{"compound": "TiNbCo10 intermetallic", "space_group": "C2/m", "method": "SevenNet-0 (machine-learned potential)", "aggregate shear-wave velocity VS [km/s]": 2.674, "ΘD (elastic) [K]": 396.1}
{"compound": "Zn3Te2O", "space_group": "Cmc21", "method": "PET-MAD-S 1.6 (machine-learned potential)", "aggregate shear-wave velocity VS [km/s]": 2.273, "ΘD (elastic) [K]": 272.8}
{"compound": "ordered AgHgPSe3.5S0.5", "space_group": "P1", "method": "PET-OMAD-S+D3(BJ) (machine-learned potential)", "aggregate shear-wave velocity VS [km/s]": 1.694, "ΘD (elastic) [K]": 200.6}
{"compound": "AgBO2", "space_group": "Cc", "method": "DFT-PBEsol", "aggregate shear-wave velocity VS [km/s]": 1.633, "ΘD (elastic) [K]": 224.1}
{"compound": "BaCaBiSbO6", "space_group": "R3", "method": "DFT-PBEsol", "aggregate shear-wave velocity VS [km/s]": 2.880, "ΘD (elastic) [K]": 389.8}
{"compound": "ordered Ba1.5Sr0.5ZnAsSb", "space_group": "Pm", "method": "DFT-PBEsol", "aggregate shear-wave velocity VS [km/s]": 1.611, "ΘD (elastic) [K]": 167.3}
{"compound": "ordered Hf0.25Zr1.75Si", "space_group": "Amm2", "method": "PET-MAD-S 1.6 (machine-learned potential)", "aggregate shear-wave velocity VS [km/s]": 3.414, "ΘD (elastic) [K]": 418.1}
{"compound": "K2PtSeS", "space_group": "C2/c", "method": "DFT-PBEsol", "aggregate shear-wave velocity VS [km/s]": 1.839, "ΘD (elastic) [K]": 208.6}
{"compound": "TiIrPtAu intermetallic", "space_group": "Pmmm", "method": "DFT-HSE06", "aggregate shear-wave velocity VS [km/s]": 2.649, "ΘD (elastic) [K]": 355.8}
{"compound": "barium selenide BaSe3", "space_group": "Pc", "method": "DFT-r2SCAN", "remark": "doubtful: it relaxed to a cell whose proportions differ from the given one's by over 8%", "aggregate shear-wave velocity VS [km/s]": 1.181, "ΘD (elastic) [K]": 124.3}
{"compound": "strontium calcium cadmium selenide SrCa4CdSe6", "space_group": "C2/m", "method": "DFT-PBEsol", "aggregate shear-wave velocity VS [km/s]": 2.588, "ΘD (elastic) [K]": 290.7}
{"compound": "Ta2TiFe3Co3Si3", "space_group": "Imm2", "method": "PET-OMat-S (machine-learned potential)", "aggregate shear-wave velocity VS [km/s]": 3.557, "ΘD (elastic) [K]": 509.9}